| formula | symmetry | functional | remark | E$_{form}$ [eV/atom] |
|---|---|---|---|---|
| Lu2NBi | P4/nmm | MS0 | doubtful: it includes the strain energy of another functional's geometry | -1.29 |
| HfSn2S5Se | Cm | r2SCAN+rVV10 | - | -0.93 |
| K2AlF6 | P-3m1 | SevenNet-0 (machine-learned potential) | - | -2.86 |
| CoSiPt$_4$ | Cmmm | AM05 | doubtful: it includes the strain energy of another functional's geometry | -0.35 |
| IrPb | P63/mmc | PBEsol | - | 0.27 |
| strontium tantalum hafnium oxide (Sr$_3$Ta$_2$HfO$_9$) | P-3m1 | rev-vdW-DF2 | - | -3.26 |
| Na₃AuTe₂ | I4₁32, #214 | PBEsol | - | -0.68 |
| intermetallic PrAgAl$_3$ | I4mm | r²SCAN | - | -0.48 |